Simulation summary

transition-state theory on optB88-vdW//r2SCAN+rVV10 (no better than guessing on published processes) predicts that the initial uptake of bis(ethylcyclopentadienyl)ruthenium after the inhibitor 3-hexyne (100 Pa; a layer with a one-molecule gap in each cell wherever it stays) on bare Co(0001) versus methylated amorphous SiO2 (a model of SiOCH), with 2.8 Si-CH3 and 1.4 OH per nm² (precursor at 10 Pa) (remark: r2SCAN+rVV10 missed its lab check on sticking probabilities; first steps on ideal surfaces, not a film's selectivity; one patch of a glass that a learned potential made; the slab may have a lower form; this approach missed its lab check on selectivity; uptake on Co(0001) is rough; uptake on SiOCH may be too high) has a base-10 logarithm of the uptake rate on Co(0001) relative to SiOCH at 250 °C of 9.6 and a base-10 logarithm of the uptake rate on Co(0001) relative to SiOCH at 350 °C of 7.2.